At the PBEsol level, the Pd₂PtMg₃(101) surface (No. 123) (11.5 Å slab) shows a DOS within ~0.2 eV of EF of 0.303 states/eV per atom.
According to r²SCAN, the Ti₂NbC₃(101̄0) surface (No. 164) (5.3 Å slab) has a DOS within ~0.2 eV of EF of 0.284 states/eV per atom.
According to r²SCAN, the eta-Ti₃N₂(112̄0) surface (8.9 Å slab) has a DOS within ~0.2 eV of EF of 0.556 states/eV per atom.
At the r²SCAN level, the InAgAu(110) surface (No. 107) (10.1 Å slab) shows a DOS within ~0.2 eV of EF of 0.290 states/eV per atom.
At the optB88-vdW level, the ZrB₁₂(001) surface (No. 225) (7.4 Å slab) shows a DOS within ~0.2 eV of EF of 0.244 states/eV per atom.
At the SG4 level, a film with its surfaces parallel to the (010) planes of Al₂Cu₂Ni (approximately 7 Å in thickness, {001}-oriented with respect to the parent tetragonal axes) (remark: doubtful) shows a DOS within ~0.2 eV of EF of 0.360 states/eV per atom.
At the r²SCAN level, the La₄Te₃S(112̄0) surface (No. 166) (4.4 Å slab) (remark: doubtful) shows a DOS within ~0.2 eV of EF of 0.988 states/eV per atom.
At the r2SCAN+SOC level, the (100) surface of Au2Cu8Si (C2/m) (12.7 Å film) shows a DOS within ~0.2 eV of EF of 0.278 states/eV per atom.
According to HSE06, the Ga₂MoTa₃C₂(112̄0) surface (No. 156) (7.7 Å slab) has a DOS within ~0.2 eV of EF of 0.407 states/eV per atom.
At the LDA level, AlRhIrMg (No. 216) shows a DOS within ~0.2 eV of EF of 0.274 states/eV per atom and an average Fermi velocity of 9.032 10⁵ m/s.
According to HSE06, the NiPt₂CoFe₄(110) surface (No. 99) (3.8 Å slab) has a DOS within ~0.2 eV of EF of 0.257 states/eV per atom, a spin polarization ratio near the Fermi energy of -1.56 % and a maximum spin magnetic moment on a single atom of 3.604 μB.
According to PBEsol, the CoIr₃(112̄0) surface (No. 166) (6.7 Å slab) has a DOS within ~0.2 eV of EF of 1.386 states/eV per atom, a spin polarization ratio near the Fermi energy of -9.73 % and a maximum spin magnetic moment on a single atom of 1.824 μB.
According to HISS, the (001) surface of Ni2AlP (P21/c) (7.8 Å film) has a DOS within ~0.2 eV of EF of 0.390 states/eV per atom.
According to BLYP+SOC, VMoFe2 (P4/mmm) has a DOS within ~0.2 eV of EF of 0.587 states/eV per atom.
According to BLYP, the In₂Ti₄C(001) surface (No. 141) (6.4 Å slab) has a DOS within ~0.2 eV of EF of 1.056 states/eV per atom.
At the optB86b-vdW level, the (010) surface of MoBiO4 (Pnc2) (5.4 Å film) shows a DOS within ~0.2 eV of EF of 0.503 states/eV per atom and a maximum spin magnetic moment on a single atom of 0.000 μB.
According to LDA (VWN), the Ag₈Sc(110) surface (No. 139) (12.2 Å slab) has a DOS within ~0.2 eV of EF of 0.497 states/eV per atom.
At the HSE06 level, Ni₂Pt₄Fe₃ (No. 12) shows a DOS within ~0.2 eV of EF of 0.290 states/eV per atom, a spin polarization ratio near the Fermi energy of -23.06 % and a maximum spin magnetic moment on a single atom of 3.660 μB.
According to r²SCAN, the Pt₅Fe₄(110) surface (No. 139) (5.7 Å slab) has a DOS within ~0.2 eV of EF of 0.683 states/eV per atom, a spin polarization ratio near the Fermi energy of -44.24 % and a maximum spin magnetic moment on a single atom of 3.460 μB.
According to HISS+SOC, the GaZnTa₄C₂(112̄0) surface (No. 187) (4.6 Å slab) (remark: doubtful) has a DOS within ~0.2 eV of EF of 0.396 states/eV per atom.
At the PBEsol level, the (001) surface of RuSnSe (P21/c) (8.8 Å film) shows a DOS within ~0.2 eV of EF of 0.613 states/eV per atom.
According to PBEsol, the (10-10) surface of Y3Pd2Ga3Ge (P-62m) (19.1 Å film) has a DOS within ~0.2 eV of EF of 0.452 states/eV per atom.
According to r2SCAN+rVV10, the InY₄Se₃(100) surface (No. 139) (8.7 Å slab) (remark: doubtful) has a DOS within ~0.2 eV of EF of 0.326 states/eV per atom.
According to PBEsol, a film with its surfaces parallel to the (111) planes of V (thickness ~8 Å, Ta replacing the outermost V atoms) has a DOS within ~0.2 eV of EF of 1.490 states/eV per atom.
At the LDA level, the InTi₃(100) surface (No. 139) (8.0 Å slab) shows a DOS within ~0.2 eV of EF of 1.285 states/eV per atom.
According to r2SCAN+SOC, the LaBa₃S₄(010) surface (No. 13) (8.7 Å slab) has a DOS within ~0.2 eV of EF of 0.417 states/eV per atom.
According to r²SCAN, a film with its surfaces parallel to the (100) planes of Pd₂CeSi₂ (thickness ~8 Å, Ca replacing the outermost Ce atoms) has a DOS within ~0.2 eV of EF of 0.625 states/eV per atom.
According to HSE12, the (110) surface of In3Ga2Te5 (I4/mmm) (12.1 Å film) has a DOS within ~0.2 eV of EF of 0.313 states/eV per atom.
At the v2-sregTM level, the Au₂PdMg₈(001) surface (No. 71) (12.5 Å slab) shows a DOS within ~0.2 eV of EF of 0.387 states/eV per atom.
According to vdW-DF3-opt2, the PtMo₄Ta₅(110) surface (No. 123) (4.6 Å slab) has a DOS within ~0.2 eV of EF of 1.108 states/eV per atom.
According to PBEsol, the PtCoSi₂(001) surface (No. 4) (14.1 Å slab) has a DOS within ~0.2 eV of EF of 0.342 states/eV per atom.
According to PBEsol, the Ni₃Ta₂Ge(101̄0) surface (No. 194) (4.2 Å slab) has a DOS within ~0.2 eV of EF of 1.307 states/eV per atom.